Simulation summary

We ran DFT (LDA) on CsRbNaP in P6₃mc and found that its cell volume per atom is 33 A^3/atom.
When ordered ZnS₀.₆Se₀.₂Te₀.₂ in R3m is calculated with MACE-MPA-0 (machine-learned potential) (remark: without LO-TO splitting), the highest optical phonon frequency at Γ is 309 1/cm.
We ran DFT-PBEsol on TiRhAs in F4̄3m (uniaxial ε_[111] = +2%, ε⊥ = 0) and found that its calculated direct gap Eg,dir is 1.565 eV.
We ran DFT-PBEsol on ordered Ga₂.₅Al₀.₅N₂P in P3m1 and found that its Debye temperature ΘD from the average sound velocity is 514.3 K.
We ran rev-vdW-DF2 on CsRbCd2P2 in P4mm and found that its calculated direct gap Eg,dir is 0.510 eV.
When wolframite-type scandium niobate is calculated with LAK (remark: doubtful: it includes the strain energy of another functional's geometry), the E_form is -3.4 eV/atom.
We ran PBEsol0 on Ba₂PSbO₆ in Fm3̄m and found that its calculated bandgap energy is 3.4 eV.
When YSc₂Ni₃ in P4/mmm is calculated with rev-vdW-DF2, the cell volume per atom is 17 A^3/atom.
When LaAlTa₂O₈ in Imm2 is calculated with DFT-HSE06, the E_form is -3.1 eV/atom.
When ordered Sn₀.₂₅Ge₀.₁₂₅Si₀.₆₂₅ in P3m1 (biaxially strained by -1.6% in the (0001) plane) is calculated with DFT-r2SCAN, the N(E) within ~0.2 eV of EF is 0.075 states/eV per atom, the E_strain is 6.851 meV atom⁻¹ and the mean in-plane normal stress in the tension-positive convention is -2.936 GPa.
We ran LC-ωPBE on In₄GeSb₂Te in I4̄2m and found that its calculated direct gap Eg,dir is 4.242 eV.
When Ca₂Zn₃Se₄Te in Imm2 is calculated with DFT-r2SCAN, the cell volume per atom is 28 A^3/atom.
We ran PBEsol+SOC on PtNi₃ in R3̄m ([11̄00], [0001] shear strain component = +4.5%) and found that its net spin moment is 0.6 Bohr magnetons per atom. In the lab, unstrained Ni0.75Pt0.25 (alloy) shows a saturation moment per atom of 0.44 μB.
We ran DFT-HSE06 on V₄Nb₃ in I4/mmm and found that its E_form is 0.1 eV/atom.
We ran rVV10 on Mg₂HgI₆ in C2/m (remark: doubtful) and found that its average electron effective mass is 0.99 m₀.
We ran DFT-r2SCAN on Gd2BiO2 in I4/mmm (+2% biaxial strain in the (001) plane) and found that its lowest optical-branch frequency at the BZ center (negative for an imaginary mode) is 49.88 1/cm.
We ran DFT-r2SCAN on ScInW₂O₈ in P3̄m1 (remark: without LO-TO splitting) and found that its highest optical phonon frequency at Γ is 1013 1/cm.
When SrCdAg5 in I-4m2 is calculated with DFT-r2SCAN, the E_form is -0.2 eV/atom.
When Ba₂GaNbO₆ in Fm3̄m is calculated with DFT-r2SCAN, the E_form is -3.0 eV/atom.
We ran N12 on Zn₂CdS₂Se in P3m1 and found that its E_form is -0.4 eV/atom.
We ran rVV10 on HfSn₂S₅Se in P3m1 and found that its compression modulus is 37 GPa.
When La8Se11S in Pm is calculated with DFT-PBEsol, the average electron effective mass is 0.42 m₀.
We ran DFT-HSE06 on LuPt in Cmcm (lattice fixed to that of YPt) and found that its calculated bandgap energy is 0.0 eV.
We ran DFT-PBEsol on CrB-type niobium monoboride (biaxially strained by -1.6% in the (001) plane) and found that its lowest optical-branch frequency at the BZ center (negative for an imaginary mode) is 231.8 1/cm.
We ran r2SCAN+rVV10 on TiNbNi₂Zn₂ in P3̄m1 and found that its N(E) within ~0.2 eV of EF is 0.413 states/eV per atom, its Drude ħω_p (rms average over x, y and z) is 4.385 eV, its basal-plane Drude plasma energy ħω_p is 3.405 eV, its bare c-axis plasma frequency ωp,c is 5.874 eV, its ρ × λ (directional average) is 13.14 10⁻¹⁶ Ω m² and its in-plane ρ0 × λ (⊥ c) is 18.14 10⁻¹⁶ Ω m².
We ran MEAM (force field) on Mn₃FeNi₂ in P4/mmm (biaxially strained by -1.5% in the (110) plane) and found that its cell volume per atom is 12 A^3/atom.
We ran SOGGA11 on K2NaAuO in P4/mmm and found that its isotropic shear modulus μ (Hill approximation) is 9.50 GPa, its modulus of elasticity (Hill average) is 23.55 GPa, its elastic stiffness constant C11 is 24.50 GPa, its elastic stiffness constant C12 is 8.49 GPa and its elastic stiffness constant C13 is 9.45 GPa.
When Ba₂RuAlO₆ in Fm3̄m ([110], [001] shear strain component = +1.5%) is calculated with HSE12 (remark: not the ground state), the calculated bandgap energy is 2.5 eV.
When LiAgGa₂S₄ in I4̄ is calculated with DFT-r2SCAN, the static εr is 8.
When Ag2SnCdCl6 in R3 is calculated with DFT (LDA), the isotropic shear modulus μ (Hill approximation) is 4.69 GPa, the modulus of elasticity (Hill average) is 13.67 GPa, the elastic stiffness constant C11 is 74.23 GPa, the elastic stiffness constant C12 is 62.46 GPa and the elastic stiffness constant C13 is 52.01 GPa.
We ran PET-OMat-S (machine-learned potential) on InNbO₄ (indium niobate) in Pnc2 (biaxially strained by +1.2% in the (001) plane) and found that its E_strain is 2.882 meV atom⁻¹ and its mean in-plane normal stress in the tension-positive convention is 3.016 GPa.
When AgTlSnCl₅F in P1 is calculated with DFT-HSE06, the calculated bandgap energy is 3.7 eV.